Calculated properties

(001)Si/Si3N4 structure, N atom (bonded to 1 H at 1.01 Å and 2 Si at 1.72 to 1.73 Å; bonded to the added H; 0.4 Å into the amorphous Si3N4 from the interface) at interstitial H (charge 0; spin moment 1 μB; 0.3 Å into the Si from the interface) in a stack / PBEsol ΔSCF on HSE06 geometries (remark: atoms' shifts narrowly missed their lab check; one small model of the interface; the H stays a proton, with its electrons on the stack's own atoms) / N 1s binding-energy shift excluding final-state screening, vs. the same atom with no defect -0.05 eV / ΔE_B^final(N 1s), screening term only, vs. the same atom without the defect 0.26 eV
bare Al(111) surface, N atom (bonded to 2 C and Hf, and to Al of the surface) of intact adsorbed HfCp(NMe2)3, at a coverage of 0.91/nm² / r2SCAN ΔSCF on r2SCAN+rVV10 geometries (remark: not checked against measurements) / initial-state part of the N 1s shift (relative to N bonded to 2 C and Hf in gaseous HfCp(NMe2)3, a mean over 3 such atoms, after adding the adsorbate-free surface's work function) 2.46 eV
clean cubic TaN(100) in a distorted geometry, N atom (bonded to 2 C and Si, and to Ta of the surface; one of 2 alike) of intact adsorbed SiH(NMe2)3, at a coverage of 0.65/nm² / r2SCAN ΔSCF on r2SCAN+rVV10 geometries (remark: not checked against measurements; the thin slab distorts; the surface is metastable, as it has a lower form; the slab is probably too thin, so it may be 0.4 eV off) / initial-state part of the N 1s shift (relative to N bonded to 2 C and Si in gaseous SiH(NMe2)3, after adding the adsorbate-free surface's work function) 1.43 eV
GaN(1-100)–SiO2 interface structure, N atom (bonded to 4 Ga at 1.95 to 1.97 Å; 3.2 Å from the defect's centre; 3.5 Å into the GaN from the interface) at an N vacancy (charge 0; spin moment 1 μB; 4.4 Å into the GaN from the interface) in a stack / PBEsol ΔSCF on HSE06 geometries (remark: atoms' shifts narrowly missed their lab check; one small model of the interface) / N 1s binding-energy shift excluding final-state screening, vs. the same atom with no defect -0.03 eV / ΔE_B^final(N 1s), screening term only, vs. the same atom without the defect -0.15 eV